Calculated properties

Task: estimate the DFT-r2SCAN result for KSn(SO4)F (space group P-1).
Answer: rms displacement along one axis at 0 K (K) 0.063 Å, rms displacement along one axis at 0 K (Sn) 0.045 Å, rms displacement along one axis at 0 K (S) 0.049 Å, rms displacement along one axis at 0 K (O) 0.072 Å and rms displacement along one axis at 0 K (F) 0.070 Å

Q: What does DFT-r2SCAN give for recoil-free γ-ray resonance absorption by iridium-193 in As6FeIr (space group C2/m)?
A: The quadrupole splitting (Ir) is -0.42 mm/s, the field gradient Vzz (Ir) is -2.40 ×10²¹ V/m² and the field gradient's asymmetry (Ir) is 0.94.